| Formula | Space group | Method | Bandwidth of hyperbolic dispersion [eV] | Average imaginary part of the interband relative permittivity (800–2500 nm) |
|---|---|---|---|---|
| tetragonal LaPdAuAl₂ | No. 129 | r2SCAN meta-GGA | 0.00 | 43 |
| monoclinic AgGa₄Al₅ | No. 12 | r2SCAN meta-GGA | 0.00 | 115 |
| Sr2Pt3ZnAs4 | P-4m2 | r2SCAN meta-GGA | 0.00 | 29 |
| orthorhombic CaLaCu | No. 63 | r2SCAN meta-GGA | 0.00 | 37 |
| CaPd2PtB | P4/mmm | r2SCAN meta-GGA | 0.00 | 18 |
| tetragonal Zr₆IrPt | No. 139 | r2SCAN meta-GGA | 0.00 | 53 |
| tetragonal BaMgAu₂Sn | No. 119 | r2SCAN meta-GGA | 0.00 | 29 |
| orthorhombic BaAu₃GaAl | No. 63 | r2SCAN meta-GGA | 0.00 | 30 |